Calculations on H2 adsorbed on a full inhibitor layer of N,N-dimethylaniline (bound by PhNMe2 → C8H10N* + ½ H2; 1.9 per nm²) on Ru(0001) (clean surface) (in-plane cell area 1.57 nm²) with r²SCAN+rVV10 yield a Δμ per cell on adsorption (positive for positive end outward) of -0.01 e Å, a work-function shift on adsorption of 0.02 eV, a ZPE correction to the adsorption energy of 0.08 eV and a harmonic entropy change of adsorption, ΔS_ads(250 °C, 1 bar) of -97 J/(mol K).
With r²SCAN+rVV10, we obtain for bis(cyclopentadienyl)ruthenium adsorbed on a-SiO2 substrate with 4.1 Si-CH3 sites per square nanometre (in-plane cell area 1.45 nm²) (remark: one patch of a glass that a learned potential made; the slab may have a lower form) a Δμ per cell on adsorption (positive for positive end outward) of 0.01 e Å, a ZPE correction to the adsorption energy of 0.03 eV and a harmonic entropy change of adsorption, ΔS_ads(250 °C, 1 bar) of -158 J/(mol K).
Calculations on H2O adsorbed on a full inhibitor layer of bis(dimethylamino)dimethylsilane (bound by SiMe2(NMe2)2 → SiC4H12N* + C2H6N*; 1.3 per nm²) on clean (001) surface of C54-TiSi2 (in-plane cell area 1.57 nm²) with r²SCAN+rVV10 (remark: the slab has a lower form) yield a Δμ per cell on adsorption (positive for positive end outward) of 0.04 e Å, a work-function shift on adsorption of -0.05 eV, a ZPE correction to the adsorption energy of 0.08 eV and a harmonic entropy change of adsorption, ΔS_ads(250 °C, 1 bar) of -139 J/(mol K).
Calculations on trichloro(cyclopentadienyl)hafnium adsorbed on native-oxide model for ruthenium consisting of a disordered RuO2 layer on Ru(0001) with 3.8 OH per square nanometre (in-plane cell area 1.57 nm²) with r²SCAN+rVV10 (remark: a structure isn't fully relaxed; includes a change of the surface's moments; one patch of a glass that a learned potential made) yield a Δμ per cell on adsorption (positive for positive end outward) of 0.07 e Å, a work-function shift on adsorption of -0.08 eV, a ZPE correction to the adsorption energy of 0.04 eV and a harmonic entropy change of adsorption, ΔS_ads(250 °C, 1 bar) of -214 J/(mol K).